Calculated properties

* bare GaP(110), recoil ejection of Ga from the surface, kick along the outward normal to the Ga atom, which has 3 Ga-P bonds to the surface and lies 0.60 Å below the highest atom, 1.25 nm² cell at 0 K: r²SCAN+rVV10 on r²SCAN geometries (remark: not checked against measurements) frozen-atom removal energy (to take neutral Ga far away with every atom frozen) 6.54 eV
* monoclinic ZrO₂(001) fluorinated with 7.5 bridging F/nm², recoil ejection of ZrF from the surface, kick along the outward normal to the group ZrF as a whole with ligands that it shared with its neighbours, which has 4 Zr-O, 1 Zr-F and 1 F-Zr bonds to the surface and whose Zr lies 1.14 Å below the highest atom, 1.07 nm² cell at 0 K: HSE06 on r²SCAN geometries (remark: not checked against measurements) frozen-atom removal energy (to take neutral ZrF far away with every atom frozen) 19.95 eV
* hydroxylated monoclinic HfO2(001), with 7.6 bridging OH per nm², then modified (OH replaced by Br: 5.7 per nm²), recoil ejection of HfBr from the surface, kick along the outward normal to the group HfBr as a whole with ligands that it shared with its neighbours, which has 4 Hf-O, 1 Hf-Br and 1 Br-Hf bonds to the surface and whose Hf lies 2.67 Å below the highest atom, 1.06 nm² cell at 0 K: HSE06 on r²SCAN geometries (remark: not checked against measurements) frozen-atom removal energy (to take neutral HfBr far away with every atom frozen) 18.77 eV
* initially bare Si(111), with adatoms and rest atoms (2×2), then modified (added H: 1.3 per nm²), recoil ejection of SiH from the surface, kick along the outward normal to the group SiH as a whole, which has 3 Si-Si bonds to the surface and whose Si lies 1.49 Å below the highest atom, 1.54 nm² cell at 0 K: HSE06 on r²SCAN geometries (remark: the same calculation in r2SCAN missed its lab check on differences between elements' cohesive energies) frozen-atom removal energy (to take neutral SiH far away with every atom frozen) 7.11 eV
* (10-10) surface of AlN with one F bonded to each surface Al and one H bonded to each surface N, recoil ejection of H from the surface, kick along the outward normal to the H atom, which has 1 H-N bond to the surface and lies 0.64 Å below the highest atom, 0.93 nm² cell at 0 K: PBEsol on r²SCAN geometries (remark: not checked against measurements) frozen-atom removal energy (to take neutral H far away with every atom frozen) 5.41 eV
* O/W(110) at a coverage of 14.2 atoms/nm², recoil ejection of O from the surface, kick along the outward normal to the O atom, which has 3 O-W bonds to the surface and is outermost, 0.85 nm² cell at 0 K: PBEsol on r²SCAN geometries (remark: the same calculation in r2SCAN missed its lab check on differences between elements' cohesive energies) frozen-atom removal energy (to take neutral O far away with every atom frozen) 7.36 eV
* initially bare Ge(100), with buckled dimers (p(2×2)), then modified (added HF: 3.1 per nm²), recoil ejection of H from the surface, kick along the outward normal to the H atom, which has 1 H-Ge bond to the surface and lies 0.12 Å below the highest atom, 1.28 nm² cell at 0 K: PBEsol on r²SCAN geometries (remark: the same calculation in r2SCAN missed its lab check on differences between elements' cohesive energies) frozen-atom removal energy (to take neutral H far away with every atom frozen) 3.14 eV
* Cl/Mo(100) at a coverage of 7.6 atoms/nm², recoil ejection of MoCl from the surface, kick along the outward normal to the group MoCl as a whole with ligands that it shared with its neighbours, which has 9 Mo-Mo, 1 Mo-Cl and 1 Cl-Mo bonds to the surface and whose Mo lies 2.03 Å below the highest atom, 0.79 nm² cell at 0 K: r²SCAN (remark: this method missed its lab check on differences between elements' cohesive energies) frozen-atom removal energy (to take neutral MoCl far away with every atom frozen) 7.64 eV
* F/Al(110) at a coverage of 17.8 atoms/nm², recoil ejection of F from the surface, kick along the outward normal to the F atom, which has 2 F-Al bonds to the surface and is outermost, 0.90 nm² cell at 0 K: r²SCAN+rVV10 on r²SCAN geometries (remark: the same calculation in r2SCAN missed its lab check on differences between elements' cohesive energies) frozen-atom removal energy (to take neutral F far away with every atom frozen) 8.02 eV
* rearranged form of bare β-Ga2O3(010), then modified (O replaced by 2 Cl: 0.7 per nm²), recoil ejection of Cl from the surface, kick along the outward normal to the Cl atom, which has 2 Cl-Ga bonds to the surface and is outermost, 1.37 nm² cell at 0 K: HSE06 on r²SCAN geometries (remark: not checked against measurements) frozen-atom removal energy (to take neutral Cl far away with every atom frozen) 4.65 eV
* reconstructed OH-terminated amorphous InGaZnO₄ after substitution of OH by Br at an areal density of 6.9 nm⁻², recoil ejection of InBr from the surface, kick along the outward normal to the group InBr as a whole, which has 3 In-O and 2 In-Br bonds to the surface and whose In lies 1.83 Å below the highest atom, 1.16 nm² cell at 0 K: PBEsol on r²SCAN geometries (remark: not checked against measurements; a learned potential made the glass) frozen-atom removal energy (to take neutral InBr far away with every atom frozen) 6.29 eV
* Ru(0001), with a full layer of H in fcc hollows, recoil ejection of Ru from the surface, kick along the outward normal to the Ru atom, which has 9 Ru-Ru and 3 Ru-H bonds to the surface and lies 1.04 Å below the highest atom, 1.01 nm² cell at 0 K: r²SCAN+rVV10 on r²SCAN geometries (remark: the same calculation in r2SCAN missed its lab check on differences between elements' cohesive energies) frozen-atom removal energy (to take neutral Ru far away with every atom frozen) 8.65 eV
* O-modified monolayer MoS₂ (5.7 O/nm²), recoil ejection of SO2 from the surface, kick along the outward normal to the group SO2 as a whole, which has 2 S-O and 1 S-Mo bonds to the surface and whose S lies 1.18 Å below the highest atom, 1.40 nm² cell at 0 K: HSE06 on r²SCAN geometries (remark: not checked against measurements) frozen-atom removal energy (to take neutral SO2 far away with every atom frozen) 5.46 eV
* bare anatase TiO2(101), recoil ejection of O from the surface, kick 25° from the outward normal at a random open azimuth to the O atom, which has 2 O-Ti bonds to the surface and is outermost, 1.16 nm² cell at 0 K: HSE06 on r²SCAN geometries (remark: not checked against measurements) frozen-atom removal energy (to take neutral O far away with every atom frozen) 8.02 eV